Task: estimate the r²SCAN result for Ag2AlBO4 (I-4, tetragonal).
Answer: mean atomic volume 11 Å3/atom

Q: What does HSE12s give for In2Sc3P2N3 (C2/m)?
A: The calculated bandgap is 0.0 eV.